compound, space group, functional, remark, result
CaBi2Cl2, R-3m, rev-vdW-DF2, -, atomic volume 33 Å³ per atom
Ag5Cu3S4, R-3m, HSE06, -, calculated band gap 1.3 eV
CsCl-type HoCd, -, "phonons alone in r2SCAN, at 300 K", -, r2SCAN electron mean free path at 300 K 4.4 nm
Ca3Pd2, R-3, r2SCAN, -, electron group velocity at the Fermi surface 4.26 10⁵ m/s
Ca2(CN2)F2, P2/m, HSE06, -, calculated direct band gap 5.53 eV; crystal density 2.51 g/cm³
Ta2O3Cl4, C2/m, r2SCAN+D4, without LO-TO splitting, ω_max(Γ) 837 cm-1
Cs2PdSn6, P-62m, LDA, -, net spin moment 0.0 μ_B/atom
FrLaO2, R-3m, HSE06, -, calculated direct band gap 3.84 eV